{"formula": "LiCu2Pd2In", "sg": "#115", "case": "superlattice, 2/2 stacking", "xc": "PBEsol", "density of states within about 0.4 eV of the Fermi level [states/eV per atom]": 0.380}
{"formula": "Sr2Y2CuAgSeSTe4", "sg": "Cm", "case": "2 + 2 superlattice", "xc": "r2SCAN", "mean distance from Cu to its 4 nearest neighbours [Å]": 2.571, "mean distance from Ag to its 4 nearest neighbours [Å]": 2.690}
{"formula": "Ga2AlInSe2S2", "sg": "#156", "case": "superlattice, 1/1 stacking", "xc": "HSE06+D3", "volume [Å³ per atom]": 24.8}
{"formula": "Pt2B", "sg": "#123", "xc": "PBEsol", "density of states within about 0.4 eV of the Fermi level [states/eV per atom]": 0.284, "shear modulus (Hill average) [GPa]": 87.16, "Young's modulus (Hill average) [GPa]": 237.0, "highest zone-centre vibration of the computed cell [cm⁻¹]": 299.4, "Poisson's ratio (Hill average)": 0.360}
{"formula": "UCuSn", "sg": "P63/mmc", "xc": "PBEsol", "volume [Å³ per atom]": 19.1}
{"formula": "NbCrB3", "sg": "#12", "case": "superlattice, 2/2 stacking", "xc": "PBEsol", "formation energy [eV per atom]": -0.60}
{"formula": "MoWPt4", "sg": "#59", "case": "superlattice, 2/2 stacking", "xc": "PET-MAD-S 1.6 (machine-learned potential)", "formation energy [eV per atom]": -0.37}
{"formula": "IrRhGe2", "sg": "#26", "case": "superlattice, 1/1 stacking", "xc": "PET-MAD-S 1.6 (machine-learned potential)", "bulk modulus [GPa]": 151}
{"formula": "Mn2PtNi3", "sg": "#123", "xc": "LDA", "magnetic moment [μB per atom]": 1.28}
{"formula": "VMoWSi3C6", "sg": "#156", "case": "superlattice, 2/2 stacking", "xc": "LDA", "remark": "doubtful: it includes the strain energy of another functional's geometry", "formation energy [eV per atom]": 0.21}
{"formula": "silver gallium sulfide", "sg": "#115", "xc": "SevenNet-0+D3(BJ) (machine-learned potential)", "bulk modulus [GPa]": 65, "experiment": "AgGaS2 (I-42d): bulk modulus 60 GPa (isothermal, static compression)"}
{"formula": "V2SiGeO4", "sg": "#166", "case": "superlattice, 2/2 stacking", "xc": "r2SCAN", "density of states within about 0.4 eV of the Fermi level [states/eV per atom]": 0.533, "spin polarisation near the Fermi level [%]": 80.89, "largest spin moment on one atom [μB]": 2.090}
{"formula": "HgGeSe", "sg": "#59", "xc": "PBEsol", "formation energy [eV per atom]": -0.11}
{"formula": "CsScCdS3", "sg": "#63", "xc": "r2SCAN", "formation energy [eV per atom]": -1.55}
{"formula": "Ag2ZnCdInGa", "sg": "#6", "case": "superlattice, 1/1 stacking", "xc": "PBEsol", "volume [Å³ per atom]": 18.3}
{"formula": "PdRhAl4", "sg": "P4/nmm", "case": "2 + 2 superlattice", "xc": "MACE-MPA-0 (machine-learned potential)", "formation energy [eV per atom]": -0.64}